Computed values

Task: estimate the LDA result for scandium and phosphorus co-doped Hf0.5Zr0.5O2, antipolar orthorhombic phase (Pbca), at 6.25% and 6.25% of cation sites, respectively (stress-free, one quasi-random Hf14Zr14Sc2P2O64 cell) (remark: not checked against measurements).
Answer: energy referenced to the polar Pca21 structure 20.7 meV per formula unit

Task: estimate the PBEsol result for HfO2:Ca,Ta (3.12 and 6.25 cat%, respectively) in the monoclinic P21/c phase (stress-free, one quasi-random Hf29Ta2CaO64 cell) (remark: not checked against measurements).
Answer: energy referenced to the polar Pca21 structure -57.8 meV per formula unit

Q: What does r²SCAN+rVV10 give for monoclinic Hf0.25Zr0.75O2, space group P21/c, doped with strontium (6.25% of cation sites) and containing 3.12% compensating oxygen vacancies (stress-free, one quasi-random Zr23Hf7Sr2O62 cell) (remark: not checked against measurements)?
A: The energy referenced to the polar Pca21 structure is -14.9 meV per formula unit.

Q: What does r²SCAN+rVV10 give for centrosymmetric orthorhombic (Pbcn) HfO2 with Sc dopants on 6.25% and P dopants on 6.25% of the metal sites (stress-free, one quasi-random Hf28Sc2P2O64 cell) (remark: not checked against measurements)?
A: The energy referenced to the polar Pca21 structure is 52.4 meV per formula unit.

Q: What does HSE06 on r²SCAN+rVV10 geometries give for strontium and niobium co-doped HfO2, antipolar orthorhombic phase (Pbca), at 3.12% and 6.25% of cation sites, respectively (stress-free, one quasi-random Hf29Nb2SrO64 cell) (remark: not checked against measurements)?
A: The energy referenced to the polar Pca21 structure is -13.5 meV per formula unit.

Q: What does r²SCAN+rVV10 give for antipolar orthorhombic (Pbca) ZrO2 with Mg on 3.12% of the cation sites, compensating vacancies on 1.56% of the O sites and uncompensated vacancies on 1.56% of the O sites (stress-free, one quasi-random Zr31MgO62 cell) (remark: not checked against measurements)?
A: The energy referenced to the polar Pca21 structure is -9.6 meV per formula unit.

Q: What does r²SCAN+rVV10 give for Sc+V co-substituted ZrO2 with the tetragonal P42/nmc structure (cation-site fractions: 9.38% Sc, 9.38% V) (stress-free, one quasi-random Zr26Sc3V3O64 cell) (remark: this method missed its lab check)?
A: The energy referenced to the polar Pca21 structure is -33.9 meV per formula unit.

Q: What does PBEsol give for yttrium and tungsten co-doped HfO2, antipolar orthorhombic phase (Pbca), at 12.5% and 6.25% of cation sites, respectively (stress-free, one quasi-random Hf26Y4W2O64 cell) (remark: not checked against measurements)?
A: The energy referenced to the polar Pca21 structure is -8.4 meV per formula unit.